With PET-OMat-S (machine-learned potential), we obtain for La2NiSb (Pnma) a polycrystalline shear modulus in the Voigt-Reuss-Hill approximation of 23.56 GPa, an E_Hill of 61.15 GPa, a ν (Hill average) of 0.298, a longitudinal sound speed in the polycrystalline material of 3.462 km s⁻¹, a polycrystalline shear wave velocity of 1.859 km s⁻¹ and a Debye temperature from elastic constants of 203.8 K.
Calculations on Hf₄Si₂CN (P-3m1) with SevenNet-0 (machine-learned potential) yield a polycrystalline shear modulus in the Voigt-Reuss-Hill approximation of 67.72 GPa, an E_Hill of 178.7 GPa, a c11 of 243.1 GPa, a c12 of 122.4 GPa, a c13 of 133.0 GPa and a c33 of 224.1 GPa.
With PET-OMat-S (machine-learned potential), we obtain for Cd3Sn2Se3TeS (Cm) a polycrystalline shear modulus in the Voigt-Reuss-Hill approximation of 5.81 GPa, an E_Hill of 16.04 GPa, a ν (Hill average) of 0.381, a longitudinal sound speed in the polycrystalline material of 2.455 km s⁻¹, a polycrystalline shear wave velocity of 1.078 km s⁻¹ and a Debye temperature from elastic constants of 113.8 K.
With EAM (force field), we obtain for MoCo₅PtAl intermetallic (Amm2) a polycrystalline shear modulus in the Voigt-Reuss-Hill approximation of 48.11 GPa, an E_Hill of 131.8 GPa, a ν (Hill average) of 0.369, a longitudinal sound speed in the polycrystalline material of 4.787 km s⁻¹, a polycrystalline shear wave velocity of 2.179 km s⁻¹ and a Debye temperature from elastic constants of 314.7 K.
Calculations on Ti₄AlC₂Te (P-6m2) with PET-OMAD-S (machine-learned potential) yield a polycrystalline shear modulus in the Voigt-Reuss-Hill approximation of 87.91 GPa, an E_Hill of 216.4 GPa, a c11 of 249.4 GPa, a c12 of 78.76 GPa, a c13 of 83.06 GPa and a c33 of 218.8 GPa.
With SevenNet-0 (machine-learned potential), we obtain for NaBaHfNbO₆ (F-43m) a polycrystalline shear modulus in the Voigt-Reuss-Hill approximation of 80.72 GPa, an E_Hill of 208.8 GPa, a c11 of 330.5 GPa, a c12 of 86.91 GPa, a c44 of 60.94 GPa and a ν (Hill average) of 0.293.
With BEEF-vdW, we obtain for Ga₄B₂As₅Sb (P3m1) a polycrystalline shear modulus in the Voigt-Reuss-Hill approximation of 41.17 GPa, an E_Hill of 102.0 GPa, a c11 of 119.6 GPa, a c12 of 36.58 GPa, a c13 of 29.35 GPa and a c33 of 157.0 GPa.
Calculations on LaCu₆As₂ (lanthanum copper arsenide) (P4/mmm) with PET-OMAD-S (machine-learned potential) yield a polycrystalline shear modulus in the Voigt-Reuss-Hill approximation of 32.64 GPa, an E_Hill of 88.47 GPa, a c11 of 177.7 GPa, a c12 of 41.85 GPa, a c13 of 91.42 GPa and a c33 of 115.0 GPa.